Task: estimate the DFT-PBEsol result for HgScF4 (#166).
Answer: N(E) within ~0.2 eV of E_F 0.157 states/eV per atom